crystal	system	functional	remark	result
one H atom on defective freestanding ML 1H-MoS$_{2}$ (single S vacancy in the top plane)	deposited from below, where it comes to rest	RPBE-D3(0) on r2SCAN+rVV10 geometries	-	magnetic moment from the integrated net spin density 1 Bohr magnetons
pristine (001) facet of m-HfO$_{2}$	Cl atom (bonded to 2 Hf of the surface) of reacted TaCl5 (split into Cl4Ta (on Hf and O) and Cl (on Hf)), 0.95 nm⁻² coverage	r2SCAN+rVV10	the surface is metastable, as it has a lower form; other products may be lower	shortest Cl–Hf bond length to the surface 2.56 Å; longest Cl–Hf bond length to the surface 2.80 Å; height above the topmost non-hydrogen atom of the adsorbate-free surface 0.4 Å